RPBE gives LiF (lithium fluoride) (space group Fm-3m) (under [110] uniaxial tensile stress) (remark: the same calculation in r2SCAN missed its lab check; in r2SCAN an instability sets in before the peak) an ideal tensile strength (first maximum of the true stress) of 8.46 GPa. r2SCAN+rVV10 predicts that ZrS₂ (zirconium disulphide) (space group P-3m1) (1T polytype, pulled in tension in the [0001] direction, other stresses relaxed) (remark: this method missed its lab check) has an ideal tensile strength (first maximum of the true stress) of 1.48 GPa and a normalised ideal strength σid/E of 0.041. HSE06 on r2SCAN geometries gives an ordered alloy with nitrogen at a site fraction x = 1/8 on the phosphorus sublattice of InP (indium monophosphide) (space group F-43m) (cell formula In₈P₇N, SG F-43m, charge 0, tensile axis [111], other σij = 0) (remark: not checked against measurements; the functionals may not fail in the same way; earlier instabilities weren't tested) a theoretical tensile strength (estimated at the strain of the r2SCAN stress peak) of 10.1 GPa. DFT-r2SCAN gives RuSi (ruthenium monosilicide) (space group Pm-3m) (relaxed [100] tensile loading at a fixed hydrostatic pressure of 8 GPa, with the pressurized crystal as the stress and strain reference) (remark: not checked against measurements; in r2SCAN an instability sets in before the peak) an ideal tensile strength (first maximum of the true stress) of 32.1 GPa and a critical engineering strain εc at peak tensile stress of 10.9 %. RPBE predicts that an ordered alloy with hafnium at a site fraction x = 1/16 on the ruthenium sublattice of Ru (elemental ruthenium) (space group P6₃/mmc) (cell formula Ru₁₅Hf, SG P-6m2, charge 0, tensile axis [0001], other σij = 0) (remark: not checked against measurements; earlier instabilities weren't tested; the pure host has one before its peak) has an ideal tensile strength (first maximum of the true stress) of 30.5 GPa, a critical engineering strain εc at peak tensile stress of 12.5 % and a relative change in ideal tensile strength (ITS) compared with the undoped material of -23.4 %. DFT-r2SCAN gives Ga₂O₃ (gallium sesquioxide) (space group R-3c) (corundum lattice, stretched along [0001] with full lateral and shear relaxation) (remark: this method missed its lab check; in r2SCAN an instability sets in before the peak) an ideal tensile strength (first maximum of the true stress) of 49.3 GPa and a normalised ideal strength σid/E of 0.155. RPBE gives TiB₂ (titanium diboride) (space group P6/mmm) (AlB₂ structure, under uniaxial tensile stress along [2-1-10]) (remark: the same calculation in r2SCAN missed its lab check; in r2SCAN an instability sets in before the peak) an ideal tensile strength (first maximum of the true stress) of 69.6 GPa. DFT-PBEsol predicts that AuSn (space group P6₃/mmc) (NiAs structure, under uniaxial tensile stress along [0001]) (remark: the same calculation in r2SCAN missed its lab check) has an ideal tensile strength (first maximum of the true stress) of 4.65 GPa. DFT-r2SCAN predicts that Mo5Si3 (space group I4/mcm) (W5Si3-type structure, in tension along [001], other stresses relaxed) (remark: this method missed its lab check; in r2SCAN an instability sets in before the peak) has an ideal tensile strength (first maximum of the true stress) of 29.6 GPa and a normalised ideal strength σid/E of 0.084. RPBE predicts that Ti₅Si₃ (pentatitanium trisilicide) (space group P6₃/mcm) (Mn₅Si₃ structure, under uniaxial tensile stress along [10-10]) (remark: the same calculation in r2SCAN missed its lab check; in r2SCAN an instability sets in before the peak) has an ideal tensile strength (first maximum of the true stress) of 27.5 GPa. DFT-r2SCAN predicts that Ni₃Si (trinickel silicide) (space group Pm-3m) (L1_2 structure, uniaxial tension along [110], all other stress components relaxed) (remark: this method missed its lab check; in r2SCAN an instability sets in before the peak) has an ideal tensile strength (first maximum of the true stress) of 15.5 GPa and a normalised ideal strength σid/E of 0.048. RPBE gives an ordered alloy with rhodium at a site fraction x = 1/16 on the copper sublattice of Cu (copper) (space group Fm-3m) (neutral Cu₁₅Rh cell of space group Im-3m, uniaxial tension along [110], other stress components relaxed) (remark: not checked against measurements; earlier instabilities weren't tested) an ideal tensile strength (first maximum of the true stress) of 4.71 GPa, a critical engineering strain εc at peak tensile stress of 7.5 % and a relative change in ideal tensile strength (ITS) compared with the undoped material of 6.3 %. RPBE gives PtAl₂ (platinum dialuminide) (space group Fm-3m) (fluorite structure, uniaxial tension along [210], all other stress components relaxed) (remark: the same calculation in r2SCAN missed its lab check; in r2SCAN an instability sets in before the peak) an ideal tensile strength (first maximum of the true stress) of 22.7 GPa. DFT-PBEsol gives NbN (niobium(III) nitride) (space group Fm-3m) (relaxed [111] tensile loading at a fixed hydrostatic pressure of 4 GPa, with the pressurized crystal as the stress and strain reference) (remark: not checked against measurements; in r2SCAN the structure is unstable, or nearly so, even before it's strained; another distortion may set in much earlier; earlier instabilities weren't tested) an ideal tensile strength (first maximum of the true stress) of 107.4 GPa and a critical engineering strain εc at peak tensile stress of 52.5 %.